## tetragonal intermetallic Ca$_2$Cu$_4$InSn$_3$ in No. 115
DFT (r2SCAN) results
3d-projected local density of states at the Fermi level per eV per calcium atom: 0.34
3d-projected local density of states at the Fermi level per eV per copper atom: 0.11
5s-projected local density of states at the Fermi level per eV per indium atom: 0.083
5p-projected local density of states at the Fermi level per eV per indium atom: 0.38
5s-projected local density of states at the Fermi level per eV per tin atom: 0.044
5p-projected local density of states at the Fermi level per eV per tin atom: 0.52

## orthorhombic manganese tantalum sulfide Mn$_3$Ta$_2$S$_8$ in No. 55
DFT (r2SCAN) results
elastic tensor component C$_{11}$: 31.0 GPa
elastic tensor component C$_{12}$: 13.7 GPa
elastic tensor component C$_{13}$: 9.6 GPa
elastic tensor component C$_{22}$: 46.7 GPa
elastic tensor component C$_{23}$: 14.9 GPa
elastic tensor component C$_{33}$: 148 GPa

## Mg12InGa6 in R-3
DFT (r2SCAN) results
calculated bandgap: 0.00 eV

## orthorhombic intermetallic MnFeSn in No. 63
DFT (r2SCAN) results
compression modulus: 100 GPa

## hexagonal yttrium palladium silicide YPd$_6$Si$_4$ in No. 187
DFT (r2SCAN) results
C$_{abs}$/V of a small sphere in water (400–700 nm): 17 μm²/μm³
C$_{abs}$/V of a small sphere in water (700–1350 nm): 6.1 μm²/μm³

## CeS2I2 in P-1
r2SCAN+rVV10 results
effective density of states at the valence band edge at room temperature: 3.3e+20 cm^-3
energy separation ΔE to the next valence band: 0.26 eV

## cubic barium yttrium palladium oxide Ba$_2$YPdO$_6$ in No. 225
DFT (r2SCAN) results
Pd local moment: 0.31 μB
O local moment: 0.10 μB

## monoclinic rubidium magnesium plutonium selenide Rb$_2$MgPu$_2$Se$_6$ in No. 12
r2SCAN+rVV10 results
energy above the ground-state hull: 57 meV atom⁻¹
atomization energy per atom: 4.01 eV/atom
calculated density: 5.49 g/cc
formation energy with SOC: -1.566 eV/atom

## orthorhombic intermetallic Sc$_5$Sn in No. 65
DFT (r2SCAN) results
elastic tensor component C$_{44}$: 50.6 GPa
elastic tensor component C$_{55}$: 60.9 GPa
elastic tensor component C$_{66}$: 52.2 GPa

## cubic intermetallic MgZrMn$_4$ in No. 216
DFT (r2SCAN) results
4d-projected local density of states at the Fermi level per eV per zirconium atom: 0.99
3d-projected local density of states at the Fermi level per eV per manganese atom: 0.54

## triclinic Sb$_2$S$_3$ in No. 2
r2SCAN+rVV10 results
elastic tensor component C$_{11}$: 35.7 GPa
elastic tensor component C$_{12}$: 16.0 GPa
elastic tensor component C$_{13}$: 5.3 GPa
elastic tensor component C$_{22}$: 24.3 GPa
elastic tensor component C$_{23}$: 5.7 GPa
elastic tensor component C$_{33}$: 27.0 GPa

## orthorhombic intermetallic MgAu$_2$ in No. 63
DFT (r2SCAN) results
ħω_p: 6.95 eV
Fermi-surface rms average of v$_F$: 11.3 ×10⁵ m/s
resistivity–mean free path product (ρλ): 12.0 ×10⁻¹⁶ Ω m²
lowest Drude plasma frequency: 6.53 eV
max. plasma freq.: 7.34 eV
ρλ along the most favorable axis: 11.1 ×10⁻¹⁶ Ω m²

## triclinic As$_2$OS$_2$ in No. 2
hybrid DFT (HSE06) results
calculated bandgap: 2.13 eV

## monoclinic Pd$_8$Ge$_2$Te in No. 12
DFT (r2SCAN) results
reflectivity at 450 nm: 49 %
reflectivity at 550 nm: 53 %
reflectivity at 633 nm: 57 %
reflectivity at 650 nm: 58 %

## C26H28CoN2O10 in P-1
r2SCAN+rVV10 results
energy above the ground-state hull: 168 meV atom⁻¹
atomization energy per atom: 4.98 eV/atom
calculated density: 1.69 g/cc

## Ti4AlSnN2 in P-6m2
DFT (r2SCAN) results
DOS at the Fermi level: 0.46 per eV per atom